Calculated properties

According to HSE06 hybrid DFT, ordered ZnSnP₁.₅Sb₀.₅ (space group No. 5) has a computed widest DOS gap near the Fermi level EF of 1.091 eV and a computed HOMO-LUMO gap of 1.091 eV. At the HSE06 hybrid DFT level, gallium substituting for aluminum in ordered In₀.₅Al₀.₅B₂N₃ (space group No. 156) (1 of 4 replaced) shows a computed widest DOS gap near the Fermi level EF of 1.177 eV and a computed HOMO-LUMO gap of 1.177 eV.